Simulation summary

formula & space group & case & method & ionization energy [eV] \\
\hline
BiAsSe & Pnma & (110) surface, 8.7 Å film & DFT (r2SCAN) & 4.88 \\
Al₂O₃ & P6₃/mmc, #194 & (10-10) surface plane, d_slab = 10.5 Å & r2SCAN+D3(BJ) & 6.33 \\
YFBr2 & P63/mmc & sheet, 2 layers & rev-vdW-DF2 & 7.59 \\
SrSnTeO6 & P312 & (11-20) surface, 8.0 Å film & DFT (r2SCAN) & 6.99 \\
Ba₂NiB₂O₆ & C2/m, #12 & (100) surface plane, d_slab = 12.3 Å & DFT (r2SCAN) & 3.90 \\
NaScS₂ & R-3m, #166 & (11-20) surface plane, d_slab = 3.7 Å & DFT (r2SCAN) & 6.09 \\
SnZrS3 & Pnma & (010) surface, 3.7 Å film & SG4 & 6.09 \\
ThCuAsO & P4/nmm, #129 & (100) surface plane, d_slab = 3.9 Å & DFT (r2SCAN) & 3.73 \\
CdHg₂Zn₂Te₅ & C2, #5 & (100) surface plane, d_slab = 5.0 Å & AM05 & 4.83 \\
SrZnOTe & P6₃mc, #186 & (11-20) surface plane, d_slab = 6.2 Å & DFT-PBEsol & 4.82 \\
CsMgTlTe2 & C2/m & (010) surface, 9.4 Å film & DFT-PBEsol & 4.31 \\
In₂PAs & Pca2₁, #29 & (100) surface plane, d_slab = 10.9 Å & AM05 & 4.80 \\